Simulation summary

Q: What does HSE06 give for boron at the gallium position next to a vacant gallium site in wurtzite gallium nitride (charge 0, spin 3/2, about C1 symmetry, nucleus: N with 3 Ga at 1.92 to 1.93 Å, 3.61 Å from the atom with the most spin)?
A: The ¹⁴N isotropic hyperfine coupling constant is 12.2 MHz, the b(¹⁴N) in A∥ = a + 2b is 12.3 MHz, the ¹⁴N quadrupole coupling constant e²qQ/h is 3.92 MHz, the EFG asymmetry parameter η is 0.03, the atomic spin population (Voronoi partitioning) is 0.809 electrons and the s-orbital spin population in the atom's PAW sphere is 0.023 electrons.

Task: estimate the r2SCAN + Boltzmann transport with a constant relaxation time result for Y3Pt2Ga9 intermetallic (Immm) (r²SCAN geometry, a < b < c setting) (remark: this method missed its lab check on Hall coefficients for a constant mean free path; a component's sign depends on the scattering that is assumed; so anisotropic that a polycrystal's value can lie far from the mean).
Answer: weak-field ordinary Hall coefficient at 295 K with the magnetic field along the a axis 1.01 ×10⁻¹⁰ m³/C, ordinary R_H at 295 K (H ∥ b, low-field limit, negative if electron-like) 1.80 ×10⁻¹⁰ m³/C, low-field ordinary Hall coefficient R_H at 295 K for B ∥ c 0.481 ×10⁻¹⁰ m³/C and ordinary Hall effect (OHE) coefficient averaged over orientations at 295 K (weak field, negative for electrons) 1.10 ×10⁻¹⁰ m³/C

Task: estimate the ωB97M-V//ωB97X-D3(BJ) result for the gas-phase dissociation MoCl(NCMe)⁺ → MoCl⁺ + MeCN (NCMe: acetonitrile) (remark: not checked against measurements).
Answer: E_diss at 0 K 2.64 eV

Task: estimate the PBEsol at r2SCAN's lattice result for silicon at the hafnium position next to hydrogen at an interstitial site in ordered Hf0.5Zr0.5O2 (Pc) (polar orthorhombic phase, Hf and Zr in alternate (001) planes, charge -1, C1 symmetry, local vibrational mode: the highest of 6, mainly a stretch of Si-H).
Answer: harmonic wavenumber 2584 1/cm

Task: estimate the r2SCAN+rVV10 result for a gain peak (mostly the antisymmetric C-H stretch of CH3 bonded to Si) in the infrared difference spectrum (after less before, reacting groups only, field normal to the surface, 20 cm-1 line width) of the step O-H* + SiMe3(NMe2) → O-SiMe3* + HNMe2 on dried a-SiO2 with strained, exposed Si and 1.4 × 10¹⁴ free OH groups per cm² (1.5 nm² supercell) (remark: such values missed their lab check in r2SCAN+rVV10; one small patch, and a learned potential made the glass; the product may have lower forms).
Answer: harmonic wavenumber 3101 1/cm

Task: estimate the r2SCAN result for the complex of substitutional Al_Ir with off-centre O_Ir in Ir (iridium) (Fm-3m) (supercell of 108 sites, pair distance 4.85 Å, ideal sites 4.72 Å apart, no shared host neighbours, O with 3 neighbouring Ir).
Answer: shortest oxygen-iridium distance 2.00 Å and O off-site displacement 1.12 Å

Task: estimate the PBE0-D3(BJ)//ωB97X-D3(BJ) result for the gas-phase dissociative electron attachment e⁻ + Si2H3 → SiHSiH + H⁻ (parent molecule: disilenyl radical) (remark: not checked against measurements).
Answer: thermodynamic energy threshold E_thr at 0 K 1.56 eV

Task: estimate the r2SCAN result for the Σ9 (114)[1-10] symmetric tilt grain boundary in diamond-cubic Ge (remark: a lower structure may exist; may depend on the cell's size; the boundary is a wide layer).
Answer: distance from the center of the largest interstitial hole to the nearest nucleus 3.05 Å

Task: estimate the r2SCAN result for an O atom (bonded to 4 Zn; 3.28 Å from the defect) at an O vacancy (charge +2; the missing O was bonded to 1 In, 1 Ga and 1 Zn; nearest metals Zn at 2.3 Å, In at 2.6 Å, Ga at 2.7 Å, Zn at 3.2 Å and In at 3.4 Å) in a-InGaZnO4 (remark: not checked against measurements; a learned potential made the glass; without the cell's charged background, about 0.2 eV higher per unit of positive charge; with the core hole its sign may differ).
Answer: O 1s BE shift (initial state only) vs. mean O BE of the defect-free film -0.17 eV and initial-state O 1s core-level binding energy shift relative to the same atom in the defect-free structure 0.03 eV

Task: estimate the optB88-vdW//r2SCAN+rVV10 result for the reaction C5H9O2* + H* → tBuCOOH at a full inhibitor layer of pivalic acid (bound by tBuCOOH + NH2* → C5H9O2* + NH3; 3.4 per nm²) on amorphous Si3N4 with 4.3 NH2 and 4.3 NH per nm² (1.16 nm² cell) (remark: r2SCAN+rVV10 missed its lab check on layers' densities and losses; its edge-sharing tetrahedra may be unusually reactive; one patch of a glass that a learned potential made; the slab has a lower form).
Answer: reaction energy excluding product desorption 1.62 eV, reaction energy to the separated products 3.92 eV and E_des of the gaseous product 2.30 eV

Task: estimate the PBE0-D3(BJ)/SMD//B3LYP-D4 with no outer waters result for the aqueous conversion of [Ni(C7H5N2)(H2O)5]⁺ (octahedral, triplet, ligand bound by 1 ring N) to [Ni(C7H6N2)(OH)(H2O)3]⁺ (square pyramidal, triplet, ligand bound by 1 ring N, protonated at ring N) (balanced by liquid water; ligand, in any protonation state: benzimidazole) (remark: not checked against measurements).
Answer: standard ΔG at 25 °C 11.0 kJ/mol

Task: estimate the HSE06 on r2SCAN geometries result for a Ga atom (neighbours O at 1.82, 1.83 and 1.88 Å; nearest metal Ga at 2.98 Å; 2.65 Å from the defect) with the most spin in its sphere at an O vacancy holding one H (charge 0; as H on metal; the missing O was bonded to 3 In and 1 Ga; nearest metals In at 2.1 Å, In at 2.4 Å, Ga at 2.6 Å, In at 3.0 Å and In at 3.0 Å) in amorphous oxide with a metal composition of In:Ga:Zn = 4:1:1 (remark: not checked against measurements; a learned potential made the glass; this method's Ga and In couplings were 30 to 70% too small in two measured radicals; the isotropic part lacks core polarization; this form is never the stable one in HSE06).
Answer: isotropic ⁶⁹Ga hyperfine interaction A_iso 1811 MHz, ⁶⁹Ga hyperfine tensor principal component with the smallest absolute value 1733 MHz, principal ⁶⁹Ga hyperfine coupling constant of intermediate magnitude 1735 MHz and largest-magnitude principal component of the gallium-69 hyperfine interaction 1965 MHz